In₂GeSiO₇ (Cm, No. 8), Cd dopant on an In site, 1 out of 6 | DD-r2SCANH | calculated largest spacing between adjacent energy levels near the Fermi level: 3.823 eV | calculated energy gap between occupied and unoccupied states: 1.484 eV | total spin magnetic moment of the cell: 1 μ_B | maximum spin magnetic moment on a single atom: 0.555 μ_B
Zr₆SiSb₂ (P31m, No. 157), Ta dopant on a Zr site (12-fold site), 1 out of 18 | r2SCAN+SOC (remark: doubtful: it includes the strain energy of another functional's geometry) | energy of substitution: 1.0 eV
Cu₂Cs₂SSe(010) slab (Amm2, No. 38), film thickness 10.7 Å | vdW-DF3-opt1 | calculated VBM–CBM gap: 1.0 eV
PtHf₃Se₈ (C2/m, No. 12), neutral Hf vacancy (site 1 of 2), simulation box of 36 atoms | r2SCAN+D3(BJ) | average outward displacement of the defect's nearest neighbors: -0.376 Å | largest host-atom relaxation distance: 2.133 Å
ScMg₁₁B₄N₁₂ (Cm, No. 8), pair in the far arrangement | HSE06 (remark: doubtful: it includes the strain energy of another functional's geometry) | pair binding energy (negative = bound): -0.419 eV
Sn₂Si₉C (P3m1, No. 156), neutral Si-on-Sn antisite (next to 3 C and 1 Si), simulation box of 36 atoms | r2SCAN | average outward displacement of the defect's nearest neighbors: -0.282 Å | largest host-atom relaxation distance: 0.302 Å
IrNb₄Ti₄ (I4/mmm, No. 139) | LDA | density of states N(E) averaged over approximately EF ± 0.2 eV: 1.479 states/eV per atom
CdNaAs(010) slab (Pnma, No. 62), film thickness 8.9 Å | HSE06 | EA: 3.5 eV
Ti4Pd4Zn (I4/mmm), neutral Pd vacancy, 27-atom cell, from the pure elements | PET-OMAD-S (machine-learned potential) | E_f: 2.4 eV
Cu₃Na₃P₂S₈ (P1, No. 1) | HSE06 | calculated VBM–CBM gap: 3.2 eV
diplatinum silicide (I4/mmm, No. 139), Re dopant on a Pt site, 1 out of 16 | r2SCAN | density of states N(E) averaged over approximately EF ± 0.4 eV: 0.249 states/eV per atom
NaAu3TiTe4 (P-43m) | PBEsol | heat of formation: -0.4 eV per atom
AlV₃ (P4/mmm, No. 123), Ta dopant on a vanadium site (9-fold site), doped with 8.33% tantalum | PBEsol | density of states N(E) averaged over approximately EF ± 0.4 eV: 0.832 states/eV per atom
Au₂ScSi (Cmcm, No. 63) | MACE-MPA-0 (machine-learned potential) | heat of formation: -0.6 eV per atom
InIr₂Ti (P4/mmm, No. 123) | PBEsol | C13: 168.5 GPa | C33: 295.8 GPa | C44: 77.79 GPa | polycrystalline Poisson's ratio ν (Hill average): 0.327 | longitudinal sound velocity vl (polycrystalline): 4.683 km/s | speed of sound (shear waves, polycrystal): 2.375 km/s
VTiO₄(010) slab (Imm2, No. 44), film thickness 5.6 Å | HSEsol | net magnetic moment μ: 0.2 Bohr magnetons per atom
Ga₇ZnCa₂ (P4̄m2, No. 115), neutral interstitial C atom, 30-atom cell, μi = μi(pure element) | LDA (remark: doubtful: it includes the strain energy of another functional's geometry) | E_f: 2.7 eV
Sc4IrNiCu2 (R-3m), neutral Ir vacancy, 32-atom cell, from the pure elements | optB88-vdW (remark: doubtful: it includes the strain energy of another functional's geometry) | E_f: 3.2 eV
ordered Sn₀.₃Ge₀.₆Si₀.₁ (Cm, No. 8), Al dopant on a Sn site (site 1 of 3), 1 out of 9 | r2SCAN | lattice parameter a: 13.80 Å | lattice parameter b: 4.163 Å | c lattice constant: 10.24 Å | mean dopant–neighbour distance over the 4 closest atoms: 2.479 Å | ΔV_atom/V_atom: -1.292 %
Pd₂YSi(101̄0) slab (P6₃/mmc, No. 194), film thickness 3.7 Å | SCAN+rVV10 | density of states N(E) averaged over approximately EF ± 0.2 eV: 0.575 states/eV per atom
MgV2Cl6 (C2/m), neutral Cl vacancy (next to 2 Mg and 1 V), 27-atom cell | LDA (remark: not the ground state) | calculated largest spacing between adjacent energy levels near the Fermi level: 0.413 eV | calculated energy gap between occupied and unoccupied states: 0.413 eV
ilmenite-type ZnSnO3 (R-3), Re substituting for Zn, 1 in 8 | BEEF-vdW | total spin magnetic moment of the cell: 3 μ_B
Hf2Ti4NbN7 (I4mm), Zr substituting for Ti (site 4 of 4), 25% Zr | r2SCAN | density of states N(E) averaged over approximately EF ± 0.4 eV: 0.401 states/eV per atom
Al₂TiBa₃O₉ (P3̄m1, No. 164) | MACE-MPA-0 (machine-learned potential) | C44: 72.11 GPa | highest zone-center phonon frequency of the computed cell: 602.9 cm⁻¹ | polycrystalline Poisson's ratio ν (Hill average): 0.279 | longitudinal sound velocity vl (polycrystalline): 6.620 km/s | speed of sound (shear waves, polycrystal): 3.667 km/s | Debye characteristic temperature from elastic data: 523.2 K
AgBO2 (C2/c), (001) surface, 7.6 Å film | r2SCAN+rVV10 | EA: 4.1 eV
Ni₃PdCo(112̄0) slab (R3m, No. 160), film thickness 3.8 Å | LDA | calculated VBM–CBM gap: 0.0 eV
Bi₂Pb₂Se₅ (P3̄m1, No. 164), In dopant on a Pb site, 1 out of 8 | r2SCAN+rVV10 (remark: doubtful: the moment doesn't fit the electron count, so bands are partly filled on this k-mesh) | total spin magnetic moment of the cell: 0.780 μ_B | maximum spin magnetic moment on a single atom: 0.178 μ_B
GeAsSe, Si dopant on an As site in a sheet, 1 out of 12 | PBEsol (remark: doubtful) | total spin magnetic moment of the cell: 0.465 μ_B | maximum spin magnetic moment on a single atom: 0.034 μ_B
InZn₂Ca₂ (P4/mbm, No. 127), Al dopant on an In site, 1 out of 6 | PBEsol | density of states N(E) averaged over approximately EF ± 0.4 eV: 0.590 states/eV per atom
CrIr2Rh (I-4m2), (100) surface, 7.5 Å film | r2SCAN+rVV10 | net magnetic moment μ: 0.6 Bohr magnetons per atom
TiNb2Zn6 (P6/mmm), (10-10) surface, 12.6 Å film | WC | density of states N(E) averaged over approximately EF ± 0.2 eV: 0.775 states/eV per atom
NbTa₄Ti₂ (P1̄, No. 2), neutral Ta-on-Nb antisite, simulation box of 35 atoms | PBEsol | density of states N(E) averaged over approximately EF ± 0.4 eV: 1.442 states/eV per atom